Task: estimate the AM05 result for CsNO2 in Imm2 (remark: doubtful).
Answer: mean electron mass 5.14 m_e

Q: What does GFN1-xTB (tight binding) give for zinc blende Si0.5Ge0.5 (+2.25% axial strain in the [110] direction)?
A: The volume is 23 Å³/atom.

Q: What does GGA-PBEsol give for monoclinic Mg4CaSrP2As2 in Cm?
A: The energy of formation is -1.0 eV/atom.

Task: estimate the vdW-DF result for pseudocubic Si3P4 in P-43m.
Answer: Poisson's ratio (Hill average) 0.177, longitudinal speed of sound in a polycrystal 7.367 km/s, transverse speed of sound in a polycrystal 4.614 km/s and elastic Debye temperature 557.6 K

Q: What does r²SCAN give for monoclinic InCd2CuSe4 in Cm ((010) plane strained biaxially by +2%)?
A: The lowest optical phonon at the zone centre (negative if imaginary) is 38.49 cm⁻¹.

Task: estimate the r2SCAN0 result for tetragonal FeLiBr4 in I-4.
Answer: largest spin moment on one atom 4.100 μB

Q: What does HSE give for rhombohedral Al7P3As4 in R3m (remark: doubtful: it includes the strain energy of another functional's geometry)?
A: The energy of formation is -0.7 eV/atom.

Task: estimate the PET-MAD-S 1.6 (machine-learned potential) result for rhombohedral LaSrPSe in R3m.
Answer: bulk modulus 52 GPa

Q: What does LDA give for ScVB4 in Immm (on the lattice of ScTaB4)?
A: The density of states within about 0.2 eV of the Fermi level is 0.224 states/eV per atom.

Task: estimate the r2SCAN+rVV10 result for HfPdCuIn in F-43m.
Answer: volume 17 Å³/atom

Task: estimate the GGA-PBEsol result for hexagonal In3Ni2Zr in P6/mmm (remark: without LO-TO splitting).
Answer: top optical phonon 284 cm-1

Q: What does GGA-PBEsol give for cubic Ru4ZrMg in F-43m ((001) plane strained biaxially by +3%)?
A: The density of states within about 0.2 eV of the Fermi level is 1.111 states/eV per atom, the energy relative to the unstrained cell is 13.10 meV/atom and the mean in-plane stress, positive in tension is 4.705 GPa.

Q: What does HSE12s give for Mn2B in I4/mcm (at 8 GPa) (remark: without LO-TO splitting)?
A: The top optical phonon is 552 cm-1.

Task: estimate the r2SCAN+D3(BJ)-ATM result for Hg3ZnSeS2Te in Cm.
Answer: energy of mixing from Hg3ZnS3Te and Hg3ZnSe3Te in the R3m structure 2.470 meV/atom

Q: What does GGA-PBEsol give for hcp Li?
A: The bulk modulus is 14 GPa.
Measurements on Li (phase not stated) find a bulk modulus of 12 GPa (single crystal, 195 K, single-crystal elastic constants).

Q: What does MS2 give for tetragonal In4TaHf in P4/mmm ((001) plane strained biaxially by -2%)?
A: The density of states within about 0.2 eV of the Fermi level is 0.415 states/eV per atom.

Q: What does HSE give for tetragonal BSi2As in I-42d ((001) plane strained biaxially by +0.75%)?
A: The volume is 16 Å³/atom.

Task: estimate the GGA-PBEsol result for V2O in P-3m1.
Answer: volume 10 Å³/atom

Q: What does SCAN+rVV10 give for SrCaSe4 in P2/c?
A: The energy of formation is -1.5 eV/atom.

Q: What does HSE give for monoclinic Li3RbCsI5 in Cm?
A: The volume is 39 Å³/atom.

Task: estimate the r²SCAN result for tetragonal Ti5HfN6 in P4/mmm.
Answer: energy of formation -1.9 eV/atom

Task: estimate the r²SCAN result for rhombohedral SnAg2Sb in R3m.
Answer: density 7.822 g/cm³, mean distance to the nearest neighbour 2.892 Å, lattice constant a 4.426 Å, lattice constant c 17.12 Å and mean distance from the Ag site to its 7 nearest neighbours 2.923 Å

Task: estimate the SevenNet-0+D3(BJ) (machine-learned potential) result for monoclinic GaCa2SbO6 in C2/m.
Answer: bulk modulus 159 GPa

Q: What does DD-RSH-CAM give for rhombohedral ordered Sc0.5Ga0.5N in R-3m (-2% axial strain in the [0001] direction)?
A: The calculated smallest direct gap is 4.236 eV.

Q: What does LDA give for tetragonal Al2PtTi in P4/mmm?
A: The density of states within about 0.2 eV of the Fermi level is 0.363 states/eV per atom, the mean Fermi velocity is 3.651 10⁵ m/s, the Drude plasma energy (along c) is 4.003 eV, the resistivity times mean free path, ρλ (mean over directions) is 20.57 10⁻¹⁶ Ω m², the resistivity times mean free path, ρλ (in the basal plane) is 22.23 10⁻¹⁶ Ω m² and the resistivity times mean free path, ρλ (along c) is 17.89 10⁻¹⁶ Ω m².

Task: estimate the SCAN result for Ag2CdSiS2Se2 in Fmm2.
Answer: hole mass (harmonic mean over directions) 0.723 m_e

Task: estimate the AM05 result for cubic antiperovskite SnSr3O.
Answer: calculated band gap 0.0 eV

Task: estimate the r²SCAN result for trigonal Al2SrGe2O8 in P-3.
Answer: mean electron mass 0.44 m_e

Task: estimate the MS-PBEl result for orthorhombic Sc4As3S in Cmmm ((001) plane strained biaxially by -2%).
Answer: density of states within about 0.2 eV of the Fermi level 0.219 states/eV per atom

Q: What does LDA give for orthorhombic V2HgO6 in Amm2 (remark: doubtful)?
A: The hole mass (harmonic mean over directions) is 2.054 m_e.

Task: estimate the r²SCAN result for monoclinic NiV5 in P2/m.
Answer: energy of formation -0.1 eV/atom

Task: estimate the rVV10 result for monoclinic Ga2In2STeSe2 in Pm.
Answer: shear modulus (Hill average) 14.38 GPa, Young's modulus (Hill average) 36.32 GPa, highest zone-centre vibration of the computed cell 273.0 cm⁻¹, energy of mixing from In2Ga2SSe3 and In2Ga2STe3 in the Pm structure 7.410 meV/atom and Poisson's ratio (Hill average) 0.263